DFT results

compound & space group & system & theory & remark & result \\
\hline
HfNbZn$_6$ & P4/mmm, No. 123 & - & LDA (VWN) & - & computed band gap 0.00 eV \\
Mg3ZnS4 & R-3m & on the lattice of Mg3ZnSe4 & DFT (r2SCAN) & without LO-TO splitting & highest optical phonon frequency at Γ 337 cm-1 \\
SrNi$_2$As$_2$ & I4/mmm, No. 139 & - & optB88-vdW & - & atomic volume 18.5 A^3/atom \\
Sn$_2$GeSiO$_8$ & Imm2, No. 44 & - & GW (G0W0 from r2SCAN) & - & computed direct gap E$_g$,dir 4.019 eV \\
TiNbS$_3$Se & Cm, No. 8 & - & vdW-DF-cx+SOC & - & density of states within about 0.2 eV of the Fermi energy 0.469 states/eV per atom \\
CrHfWN$_3$ & P3m1, No. 156 & - & optB88-vdW & - & atomic volume 10.2 A^3/atom \\
K$_2$NaInBr$_4$ & P2/m, No. 10 & - & DFT (r2SCAN) & - & CBM effective mass 0.60 m_0 \\
Ti$_4$MoAl$_3$ & P4/mmm, No. 123 & - & DFT (PBEsol) & without LO-TO splitting & highest optical phonon frequency at Γ 324 cm-1 \\